{"formula": "RhRuMgPu", "sg": "F-43m", "xc": "DFT-r2SCAN", "n(Pu 6d) per atom summed over filled states": 2.9, "mean energy of the filled plutonium 6d states measured from the Fermi level [eV]": -3.12, "n(Pu 5f) per atom summed over filled states": 5.2, "mean energy of the filled plutonium 5f states measured from the Fermi level [eV]": -1.57, "n(Ru 4d) per atom summed over filled states": 7.5, "mean energy of the filled ruthenium 4d states measured from the Fermi level [eV]": -2.17}
{"formula": "Ag3RhP2O8", "sg": "C2/m", "xc": "DFT-r2SCAN", "n(O 2p) per atom summed over filled states": 5.0, "centre of gravity of the occupied O 2p states with respect to the top of the valence band [eV]": -4.61}
{"formula": "pyrochlore Ir2In2O7", "xc": "DFT-r2SCAN", "n(In 5s) per atom summed over filled states": 0.6, "mean energy of the filled indium 5s states measured from the Fermi level [eV]": -5.80, "n(In 5p) per atom summed over filled states": 0.7, "mean energy of the filled indium 5p states measured from the Fermi level [eV]": -4.91, "n(Ir 5d) per atom summed over filled states": 6.6, "mean energy of the filled iridium 5d states measured from the Fermi level [eV]": -3.34}
{"formula": "Ni5Sc2B4", "sg": "C2", "xc": "DFT-r2SCAN", "n(Sc 3d) per atom summed over filled states": 1.8, "mean energy of the filled scandium 3d states measured from the Fermi level [eV]": -2.68, "n(Ni 3d) per atom summed over filled states": 8.7, "mean energy of the filled nickel 3d states measured from the Fermi level [eV]": -2.73, "n(B 2p) per atom summed over filled states": 2.8, "mean energy of the filled boron 2p states measured from the Fermi level [eV]": -4.37}